Simulation summary

Crystal & Case & Method & Remark & Result \\
\hline
polar o-phase (Pca21) ZrO2 (111) film with 5 layers of metal ions and vacuum on both sides & polar c axis, OH⁻ groups added to the positive face and H⁺ ions to the negative face, 2 of each per 46 Å² surface cell & one-shot HSE06 on r²SCAN+rVV10 orbitals and geometries & this method missed its lab check; sensitive to the arrangement of H; the k-mesh can miss a band edge & ionisation energy from the bulk band edge (polarisation's positive face) 6.51 eV; ionization energy (IE) from the bulk VBM at the face with negative polarization charge 6.49 eV \\
vacuum-separated HfO2 (001) slab containing 6 cation planes and constructed from the tetragonal structure (space group P42/nmc) & hkl in the 3.6 × 3.6 × 5.2 Å cell setting, 3 H2O/25 Å² adsorbed on each face & HSE06 on r²SCAN+rVV10 geometries & not checked against measurements; the film left that phase as it relaxed, and what it became depends on the search; some molecules are loosely bound and turn easily; sensitive to the arrangement of H; the k-mesh can miss a band edge & E_vac − E_VBM at the surface with the higher E_vac 7.76 eV; ionization energy (IE) on the side with the lower vacuum energy 7.72 eV; electron affinity (E_vac − EC), higher-E_vac face 1.73 eV; lower-vacuum-level-side electron affinity 1.68 eV; computed VBM–CBM gap (counting any surface states) 6.04 eV \\
polar o-phase (Pca21) Hf0.5Zr0.5O2 (101) film with 8 layers of metal ions and vacuum on both sides & polarization along the c axis, alternating Hf/Zr layers, NH2⁻ added to the positive side and H⁺ to the negative side, 1 of each per 37 Å² surface cell & HSE06 on r²SCAN+rVV10 geometries & not checked against measurements; sensitive to the arrangement of H; the k-mesh can miss a band edge & ionization energy at the positive polar face 6.85 eV; ionisation potential at the negatively polarised face 6.34 eV; E_vac − E_CBM at the positive polar face 1.89 eV; depth of the conduction band minimum below the vacuum level of the negative polar face 1.38 eV; computed VBM–CBM gap (counting any surface states) 4.96 eV \\